Simulation summary

r2SCAN+D3(BJ) predicts that the Mg₃ZnO₄(010) surface (space group Cm) (6.6 Å thick film) has a surface energy of 1.7 J/m².

HSE12s predicts that the (11-20) surface of Rh2Sn3 (space group P63/mmc) (4.2 Å film) (remark: doubtful: it includes the strain energy of another functional's geometry) has a surface energy of 1.2 J/m².

r2SCAN+SOC predicts that substitutional lead on the gallium site (PbGa) in Ni₂AuGa (space group P4/mmm) (on 1 of 8 sublattice sites) (remark: doubtful: the average over energy may be far from the value at the Fermi level itself, and can even change the other way) has a density of states within about 0.4 eV of the Fermi level of 0.459 states/eV per atom.

PET-OMAD-S (machine-learned potential) predicts that the (001) surface of Sb4Se3Te3 (space group Immm) (10.8 Å film) has a surface energy of 0.2 J/m².

DFT-PBEsol predicts that the (001) surface of NbVSi (space group Pnma) (15.7 Å film) has a density of states within about 0.2 eV of the Fermi level of 0.589 states/eV per atom.

DFT-r2SCAN predicts that PtAu₃ (space group Pmmm) has a lattice constant a of 2.905 Å, a lattice constant b of 3.979 Å, a lattice constant c of 5.848 Å, a density of 19.30 g/cm³, a mean distance to the nearest neighbour of 2.857 Å and a shortest distance between two atoms of 2.849 Å.

DFT-r2SCAN gives RbNaCuAs (space group Ama2) a volume of 27 Å³ per atom.

DFT-HSE06 predicts that the RbCa₂Cl₅(100) surface (space group Immm) (6.3 Å thick film) has an ionization potential of 7.1 eV.